Formula & Case & Theory & Remark & Result \\
\hline
gaseous SiCl3(OtBu)⁺ & doublet, cation of: (tert-butoxy)trichlorosilane & ωB97X-D3(BJ) & - & shortest Si–Cl bond length (central atom to ligand) 1.985 Å; longest Si(center)–Cl(ligand) distance 2.006 Å; d(Si–O) 1.704 Å; θ$_{min}$(Cl–Si–Cl) 112 deg; largest angle subtended at Si by two Cl atoms 113 deg; narrowest Cl–Si–O angle 104 deg \\
substitutional In at the Al site 4.9 Å below the Al/Sc-terminated Al$_{3}$Sc(111) surface & - & RPBE on rescaled rev-vdW-DF2 geometries & the same calculation in rev-vdW-DF2 missed its lab check on pure metals & reaction energy of In-for-Al substitution by InH$_{3}$ gas, with 3/2 H$_{2}$(g) and solid Al as by-products -1.22 eV \\
OH-terminated amorphous Al$_{2}$O$_{3}$ (7.2 OH nm⁻²) & reaction O-H* + AlMe3 → O-AlMe2* + CH4 (AlMe3 = trimethylaluminium) at a full inhibitor layer of aniline (bound by aniline + OH* → C6H6N* + H2O; 4.5 per nm²), less one molecule per cell,, slab cell with a surface area of 1.11 nm² & optB88-vdW//r2SCAN+rVV10 & not checked against measurements; one patch of a glass that a learned potential made; the slab has a lower form & energy of the transition state with respect to the separated reactants -0.08 eV; activation barrier relative to the adsorbed state 0.99 eV; shift of the transition-state energy by the inhibitor, inhibited less uninhibited surface, each at its best site 1.39 eV; ΔE$_{r}$ for forming the adsorbed products from the non-interacting reactants -1.96 eV; ΔE$_{rxn}$ (separated reactants → separated products) -2.08 eV \\
gaseous HfCl3(OSiH3) & name: trichloro(siloxo)hafnium & ωB97M-V//ωB97X-D3(BJ) & - & Cl 3p contribution to the hole orbital after ionisation without geometry relaxation 34 %; O 2p contribution to the hole orbital after ionisation without geometry relaxation 33 %; H 1s contribution to the hole orbital after ionisation without geometry relaxation 24 %; Si 3p contribution to the hole orbital after ionisation without geometry relaxation 7 %; root-mean-square (RMS) radius of the orbital from which the electron is removed in vertical ionization 2.6 Å \\